First-principles data

- ZrBr2 in P63/mmc: r²SCAN density-of-states mass of the electrons 2.09 mₑ, electron mass in the lightest direction 0.65 mₑ, electron mass in the heaviest direction 0.65 mₑ, electrons' distance to the next band at their edge 0.60 eV, density-of-states mass of the holes 1.39 mₑ, hole mass in the lightest direction 0.48 mₑ
- GeCl2 in Pnma: r²SCAN density-of-states mass of the electrons 2.71 mₑ, electron mass in the lightest direction 0.34 mₑ, electron mass in the heaviest direction 3.34 mₑ, electrons' distance to the next band at their edge 0.24 eV, density-of-states mass of the holes 3.82 mₑ, hole mass in the lightest direction 1.77 mₑ
- α-tellurium(IV) oxide: r²SCAN density-of-states mass of the electrons 2.68 mₑ, electron mass in the lightest direction 0.99 mₑ, electron mass in the heaviest direction 1.33 mₑ, electrons' distance to the next band at their edge 1.17 eV, density-of-states mass of the holes 6.81 mₑ, hole mass in the lightest direction 2.28 mₑ
- KAg3Se2 in C2/m: r²SCAN+rVV10 density-of-states mass of the electrons 0.15 mₑ, electron mass in the lightest direction 0.13 mₑ, electron mass in the heaviest direction 0.21 mₑ, electrons' distance to the next band at their edge 1.36 eV, density-of-states mass of the holes 2.04 mₑ, hole mass in the lightest direction 0.29 mₑ
- Ba5Au2O8 in I4/mmm: r²SCAN density-of-states mass of the electrons 0.65 mₑ, electron mass in the lightest direction 0.47 mₑ, electron mass in the heaviest direction 1.39 mₑ, electrons' distance to the next band at their edge 0.93 eV, density-of-states mass of the holes 2.56 mₑ, hole mass in the lightest direction 1.59 mₑ
- Rb2SnTe5 in I4/mcm, no. 140: r²SCAN+rVV10 density-of-states mass of the electrons 0.53 mₑ, electron mass in the lightest direction 0.42 mₑ, electron mass in the heaviest direction 0.46 mₑ, electrons' distance to the next band at their edge 0.26 eV, density-of-states mass of the holes 1.14 mₑ, hole mass in the lightest direction 0.43 mₑ
- Pb2OSe in Pmmn: r²SCAN+rVV10 density-of-states mass of the electrons 0.76 mₑ, electron mass in the lightest direction 0.68 mₑ, electron mass in the heaviest direction 0.92 mₑ, electrons' distance to the next band at their edge 2.08 eV, density-of-states mass of the holes 1.04 mₑ, hole mass in the lightest direction 0.13 mₑ
- half-Heusler TaFeSb in F-43m, no. 216: r²SCAN density-of-states mass of the electrons 0.80 mₑ, electron mass in the lightest direction 0.38 mₑ, electron mass in the heaviest direction 0.38 mₑ, electrons' distance to the next band at their edge 0.36 eV, density-of-states mass of the holes 4.00 mₑ, hole mass in the lightest direction 0.99 mₑ
- ThGeTe4 in Cmc21: r²SCAN+D4 density-of-states mass of the electrons 0.52 mₑ, electrons' least distance to the next band, among the states near their edge 0.00 eV, electron mass in the lightest direction 0.29 mₑ, electron mass in the heaviest direction 0.75 mₑ, electrons' distance to the next band at their edge 0.10 eV, density-of-states mass of the holes 1.63 mₑ
- SrMgIn2O5 in Cmcm, no. 63: r²SCAN density-of-states mass of the electrons 0.30 mₑ, electron mass in the lightest direction 0.29 mₑ, electron mass in the heaviest direction 0.32 mₑ, electrons' distance to the next band at their edge 1.53 eV, density-of-states mass of the holes 6.98 mₑ, hole mass in the lightest direction 1.85 mₑ
- CsSnAs3O6 in R3: r²SCAN density-of-states mass of the electrons 5.70 mₑ, electron mass in the lightest direction 1.15 mₑ, electron mass in the heaviest direction 1.91 mₑ, electrons' distance to the next band at their edge 0.39 eV, density-of-states mass of the holes 2.41 mₑ, hole mass in the lightest direction 0.60 mₑ
- Ag3InSe2I2 in P-4m2, no. 115: r²SCAN+rVV10 density-of-states mass of the electrons 0.13 mₑ, electron mass in the lightest direction 0.14 mₑ, electron mass in the heaviest direction 0.18 mₑ, electrons' distance to the next band at their edge 1.79 eV, density-of-states mass of the holes 1.57 mₑ, hole mass in the lightest direction 0.69 mₑ
- K2HgO2 in I4/mmm, no. 139: r²SCAN+rVV10 density-of-states mass of the electrons 3.44 mₑ, electron mass in the lightest direction 0.66 mₑ, electron mass in the heaviest direction 13.29 mₑ, electrons' distance to the next band at their edge 2.10 eV, density-of-states mass of the holes 7.68 mₑ, hole mass in the lightest direction 2.91 mₑ
- CsVN2 in Fd-3m, no. 227: r²SCAN density-of-states mass of the electrons 0.71 mₑ, electron mass in the lightest direction 0.38 mₑ, electron mass in the heaviest direction 0.38 mₑ, electrons' distance to the next band at their edge 0.00 eV, density-of-states mass of the holes 2.94 mₑ, hole mass in the lightest direction 0.32 mₑ
- Tl3FeI2F4 in P4/mmm, no. 123: r²SCAN density-of-states mass of the electrons 18.51 mₑ, electron mass in the lightest direction 40.33 mₑ, electrons' distance to the next band at their edge 0.25 eV, density-of-states mass of the holes 3.40 mₑ, hole mass in the lightest direction 0.51 mₑ, holes' distance to the next band at their edge 0.00 eV
- MgZn(OH)4 in P2/m, no. 10: r²SCAN+rVV10 density-of-states mass of the electrons 0.40 mₑ, electron mass in the lightest direction 0.38 mₑ, electron mass in the heaviest direction 0.48 mₑ, electrons' distance to the next band at their edge 4.07 eV, density-of-states mass of the holes 3.03 mₑ, hole mass in the lightest direction 0.69 mₑ
- 2H-Ge0.5Si0.5: r²SCAN+rVV10 density-of-states mass of the electrons 1.53 mₑ, electron mass in the lightest direction 0.22 mₑ, electron mass in the heaviest direction 0.53 mₑ, electrons' distance to the next band at their edge 1.72 eV, density-of-states mass of the holes 0.57 mₑ, hole mass in the lightest direction 0.31 mₑ
- HfZrSeS5 in Pm, no. 6: r²SCAN+rVV10 density-of-states mass of the electrons 1.16 mₑ, electron mass in the lightest direction 0.09 mₑ, electrons' distance to the next band at their edge 0.64 eV, density-of-states mass of the holes 2.65 mₑ, hole mass in the lightest direction 0.57 mₑ, holes' distance to the next band at their edge 0.39 eV
- Sr2GaNbO6 in I4/m, no. 87: r²SCAN+rVV10 density-of-states mass of the electrons 5.40 mₑ, electron mass in the lightest direction 1.25 mₑ, electron mass in the heaviest direction 2.47 mₑ, electrons' distance to the next band at their edge 0.00 eV, density-of-states mass of the holes 6.69 mₑ, hole mass in the lightest direction 1.14 mₑ
- PbBI5 in I-4, no. 82: r²SCAN+rVV10 density-of-states mass of the electrons 2.56 mₑ, electron mass in the lightest direction 0.23 mₑ, electron mass in the heaviest direction 2.82 mₑ, electrons' distance to the next band at their edge 0.23 eV, density-of-states mass of the holes 2.82 mₑ, hole mass in the lightest direction 0.14 mₑ
- BaHfN2 in P4/nmm, no. 129: r²SCAN density-of-states mass of the electrons 1.00 mₑ, electron mass in the lightest direction 0.22 mₑ, electrons' distance to the next band at their edge 0.14 eV, density-of-states mass of the holes 2.96 mₑ, hole mass in the lightest direction 0.61 mₑ, hole mass in the heaviest direction 3.61 mₑ
- KGeP in R3m: r²SCAN+rVV10 density-of-states mass of the electrons 1.27 mₑ, electron mass in the lightest direction 0.26 mₑ, electron mass in the heaviest direction 0.78 mₑ, electrons' distance to the next band at their edge 1.59 eV, density-of-states mass of the holes 1.17 mₑ, hole mass in the lightest direction 0.16 mₑ
- Cs2Ge2IBr5 in Pm, no. 6: r²SCAN+rVV10 density-of-states mass of the electrons 0.44 mₑ, electron mass in the lightest direction 0.06 mₑ, electron mass in the heaviest direction 1.38 mₑ, electrons' distance to the next band at their edge 0.22 eV, density-of-states mass of the holes 0.13 mₑ, hole mass in the lightest direction 0.07 mₑ
- ordered In1.5Al0.5O3 in R3, no. 146: r²SCAN density-of-states mass of the electrons 0.24 mₑ, electron mass in the lightest direction 0.24 mₑ, electron mass in the heaviest direction 0.25 mₑ, electrons' distance to the next band at their edge 3.50 eV, density-of-states mass of the holes 12.89 mₑ, hole mass in the lightest direction 2.58 mₑ